{"compound": "aqueous cleavage of the Si-O bond of Si(OSi(OH)3)F2-OSi(OH)3 (a cluster model of SiO2) by water (helped by H3PO4)", "system": "extra explicit waters: 3, etchant: 1 M, mechanism: associative", "method": "PBE0-D3(BJ)/SMD//B3LYP-D4", "remark": "this method missed its lab check; in ωB97M-V/SMD it lies below a neighboring minimum, so is no barrier from that side", "Gibbs free energy of TS3 (H transfer) relative to the separated reactants at 25 °C [kJ/mol]": 29.0}
{"compound": "the aqueous cleavage of the Si-N bond of Si(CH2SiH3)(OH)2-NHSiH3 (a cluster model of SiCN) by water (helped by NH3)", "system": "3 further explicit waters, etchant at 1 mol/L, associative path", "method": "r2SCAN-D4/SMD//B3LYP-D4", "remark": "this method missed its lab check; in ωB97M-V/SMD it lies below a neighboring minimum, so is no barrier from that side", "Gibbs energy ΔG of the Si–N bond-breaking transition state TS3 at 25 °C referenced to infinitely separated reactants [kJ/mol]": 31.0}
{"compound": "B-O bond-breaking reaction of water with the borosilicate glass model BF₂-OSi(OH)₃ in aqueous solution (aided by NH₃)", "system": "extra explicit waters: 3, etchant: 1 M, mechanism: associative", "method": "r2SCAN-D4/SMD//B3LYP-D4", "remark": "this method missed its lab check; no saddle was found, so a constrained structure stands in for it", "Gibbs energy ΔG of the B–O bond-breaking transition state TS3 at 25 °C referenced to infinitely separated reactants [kJ/mol]": -8.5}
{"compound": "Si–Si scission by aqueous NH₄⁺/HF₂⁻ in SiH(OH)₂-SiH₃ (Si cluster model)", "system": "associative mechanism, 3 additional explicit waters, preformed etchant complex at 1 mol/L", "method": "LC-ωPBE-D3(BJ)/SMD//B3LYP-D4", "remark": "this method missed its lab check; in ωB97M-V/SMD it lies below a neighboring minimum, so is no barrier from that side", "ΔG(separated reactants → TS3) at 25 °C with 3 H transfers in TS3 [kJ/mol]": 54.0}
{"compound": "Si–Ge bond cleavage in Si(GeH₃)(OH)₂-GeH₃ (a cluster model of SiGe) by HF in aqueous solution", "system": "extra explicit waters: 2, etchant: 1 M, mechanism: associative", "method": "LC-ωPBE-D3(BJ)/SMD//B3LYP-D4", "remark": "this method missed its lab check; in ωB97M-V/SMD it lies below a neighboring minimum, so is no barrier from that side", "ΔG(separated reactants → TS3) at 25 °C with 2 H transfers in TS3 [kJ/mol]": 65.7}
{"compound": "wet-etch step in which aqueous NH₂OH, reacting through its O, breaks the In-O bond of In(OH)₂(H₂O)-OIn(OH)₂(H₂O) (cluster model for In₂O₃)", "system": "3 additional explicit water molecules, 1 M etchant, pathway in which the metal first binds the incoming group", "method": "PBE0-D3(BJ)/SMD//B3LYP-D4", "remark": "this method missed its lab check; in ωB97M-V/SMD it lies below a neighboring minimum, so is no barrier from that side; includes the metal's uptake of water; the metal may hold too few waters; forms with a further bridge, which can be much lower, were left out", "Gibbs energy ΔG of the In–O bond-breaking transition state TS3 at 25 °C referenced to infinitely separated reactants [kJ/mol]": -20.9}
{"compound": "the aqueous cleavage of the Si-N bond of SiF3-NHSiH3 (a cluster model of silicon nitride) by water", "system": "1 further explicit water, in pure water, associative path", "method": "ωB97M-V/C-PCM//B3LYP-D4", "remark": "this method missed its lab check; no saddle was found, so a constrained structure stands in for it", "Gibbs energy ΔG of the Si–N bond-breaking transition state TS3 at 25 °C referenced to infinitely separated reactants [kJ/mol]": -10.4}
{"compound": "the aqueous cleavage of the Si-N bond of Si(NHSiH3)F2-NHSiH3 (a cluster model of silicon nitride) by HF with HCl", "system": "3 further explicit waters, etchant at 1 mol/L, its parts already together, associative path", "method": "LC-ωPBE-D3(BJ)/SMD//B3LYP-D4", "remark": "this method missed its lab check", "ΔG(isolated reactants → TS3) at 25 °C with the Si-O bond forming in TS3 [kJ/mol]": -5.0, "Gibbs free energy of the fourth intermediate (adduct) relative to the separated reactants at 25 °C [kJ/mol]": -77.4, "free energy of the H-transfer transition state TS4 relative to the isolated reactants at 25 °C [kJ/mol]": -65.6, "free energy of intermediate 5 (adduct) at 25 °C with respect to the separated reactants [kJ/mol]": -65.6, "ΔG of TS5 (Si–N cleavage) vs. separated reactants at 25 °C [kJ/mol]": -16.3, "ΔG(separated reactants → product complex) at 25 °C [kJ/mol]": -73.2}
{"compound": "the aqueous cleavage of the Si-O bond of SiF3-OSi(OSiH3)3 (a cluster model of SiO2) by water (helped by H3PO4)", "system": "3 further explicit waters, etchant at 1 mol/L, associative path", "method": "ωB97M-V/SMD//B3LYP-D4", "remark": "this method missed its lab check; in ωB97M-V/SMD it lies below a neighboring minimum, so is no barrier from that side", "ΔG(separated reactants → TS3) at 25 °C with 2 H transfers in TS3 [kJ/mol]": 23.7}
{"compound": "the aqueous cleavage of the In-As bond of In(OH)2(H2O)-AsH2 (a cluster model of InAs) by HBr", "system": "3 further explicit waters, etchant at 1 mol/L, its parts already together, a path on which the metal first binds the new group", "method": "ωB97M-V/SMD//B3LYP-D4", "remark": "this method missed its lab check; in ωB97M-V/SMD it lies below a neighboring minimum, so is no barrier from that side; includes the metal's uptake of water; the metal may hold too few waters", "Gibbs energy ΔG of the In–As bond-breaking transition state TS3 at 25 °C referenced to infinitely separated reactants [kJ/mol]": -26.4}
{"compound": "Si-Ge bond breaking by F⁻(aq) in SiGe modeled as a SiH₂(GeH₃)-GeH₃ cluster", "system": "extra explicit waters: 2, etchant: 1 M, mechanism: associative", "method": "DLPNO-CCSD(T)/CBS//B3LYP-D4 plus ωB97M-V/SMD solvation", "remark": "this method missed its lab check; no saddle was found, so a constrained structure stands in for it; a structure keeps a stray imaginary mode", "ΔG(isolated reactants → TS3) at 25 °C with the Si-O bond forming in TS3 [kJ/mol]": 56.8}
{"compound": "breaking of the Si-O bond in a cluster model of SiO₂, SiF₃-OSiH₃, on reaction with OH⁻ in the aqueous phase", "system": "extra explicit waters: 4, etchant: 1 M, mechanism: associative", "method": "ωB97M-V/C-PCM//B3LYP-D4", "remark": "this method missed its lab check; in ωB97M-V/SMD it lies below a neighboring minimum, so is no barrier from that side", "ΔG(separated reactants → TS3) at 25 °C with 2 H transfers in TS3 [kJ/mol]": -16.9, "free energy of the H-transfer transition state TS4 relative to the isolated reactants at 25 °C [kJ/mol]": -23.9}